DFT results

crystal & space group & case & method & remark & result \\
\hline
Ge7C & Cm, No. 8 & - & HSE06 & - & electronic DOS in a window of about ±0.2 eV centered on the Fermi energy 0.070 states/eV per atom \\
AlNbO4 & I-4m2 & - & r²SCAN & - & volume per atom 11.4 Å³ per atom \\
YO2 & P-1, No. 2 & - & r²SCAN & - & calculated energy band gap 0.00 eV \\
HgBiOSe & C2, No. 5 & lattice fixed to that of HgBiOS & AM05 & - & calculated lowest direct band-gap energy E_dir 1.530 eV \\
Ca2SrMg & Cmmm & - & HSE06 & - & calculated energy band gap 0.00 eV \\
LaYCN2O2 & P3m1 & at 5 GPa & PBEsol & - & lowest zone-centre optic mode frequency (negative when imaginary) 103.5 cm-1 \\
HfNbSnC & P-3m1, No. 164 & - & PBEsol+DMFT & - & max. long-lived d moment (PM state) 0.082 μ_B; largest instantaneous d-shell magnetic moment 1.699 μ_B; quasi-particle mass in units of the bare band mass 1.041 \\
CdHg5Te6 & P31m, No. 157 & - & r2SCAN0 & doubtful: the k-mesh, or the interpolation on it, may be too coarse & calculated energy band gap 1.11 eV \\
ScBN2 & R3m & - & PBEsol & - & lowest zone-centre optic mode frequency (negative when imaginary) -123.7 cm-1; ⟨ε∞⟩ 7.553; zero-frequency electronic refractive index (directional average) 2.748; Δn (ne − no) -0.109 \\
Au2SiSe3 & Cc & - & HSE06 & - & volume per atom 25.9 Å³ per atom \\
RuCu8 & I4/mmm, No. 139 & - & HSE06 & - & formation enthalpy 0.16 eV/atom \\
MgPbSe2 & P-3m1, No. 164 & - & r²SCAN & doubtful & average lattice thermal conductivity at 300 K 1.453 W/m·K; basal-plane (⊥ c) lattice thermal conductivity at T = 300 K 1.377 W/m·K; lattice thermal conductivity κL along c at 300 K 1.605 W/m·K; Tr(κL)/3 at 300 K with zero isotopic mass variance 1.458 W/m·K \\
MnCoPtAl & F-43m, No. 216 & - & HSE06 & - & electronic DOS in a window of about ±0.2 eV centered on the Fermi energy 0.276 states/eV per atom; spin polarisation near the Fermi level -0.30 %; Voigt–Reuss–Hill shear modulus 79.98 GPa; E_Hill 204.2 GPa; stiffness matrix element C11 215.5 GPa; stiffness matrix element C12 120.3 GPa \\
ScPt2Ag & I4/mmm, No. 139 & - & vdW-DF-cx & - & electronic DOS in a window of about ±0.2 eV centered on the Fermi energy 0.347 states/eV per atom; Fermi-surface average of vF 6.230 10⁵ m/s \\
LiRh2Si & Fm-3m & - & PBEsol & without LO-TO splitting & highest phonon wavenumber at q = 0 (without LO–TO splitting) 503 cm-1 \\
trigonal Se & P3121 & +2% uniaxial strain along [0001] & LDA & doubtful: it relaxed to a cell whose proportions differ from the given one's by over 8% & strain energy 2.244 meV per atom; longitudinal stress in uniaxial tension (+) or compression (−) 1.581 GPa \\
Nb2Mo3 & R-3m, No. 166 & - & HSE06 & - & calculated energy band gap 0.00 eV \\
ordered GeS0.5Se1.5 & Cm, No. 8 & (001)-plane biaxial strain: -2.4% & HSE06+D3(BJ) & - & volume per atom 25.7 Å³ per atom \\
Mg3Y6Al2In & Immm, No. 71 & - & AM05 & - & electronic DOS in a window of about ±0.4 eV centered on the Fermi energy 0.648 states/eV per atom \\
NiCuIn & Imma, No. 74 & - & SevenNet-0 (machine-learned potential) & - & volume per atom 16.7 Å³ per atom \\
WAlSe2S2 & Cmmm, No. 65 & - & PBEsol & doubtful: the cell and its end members may not have kept one structure & enthalpy of mixing ΔH_mix from the Cmmm end members WAlS4 and WAlSe4 -23.90 meV per atom \\
Al3As2Sb & P3m1, No. 156 & (0001)-plane biaxial strain: +1% & r²SCAN & - & strain energy 2.280 meV per atom; average in-plane stress (tensile positive) 1.445 GPa \\
ordered In0.5Al0.5Sb & P-4m2, No. 115 & (001)-plane biaxial strain: -0.8% & HSE06 & - & calculated energy band gap 1.18 eV \\
Ba2HfO4 & Pbam, No. 55 & - & HSE06 & - & volume per atom 16.8 Å³ per atom \\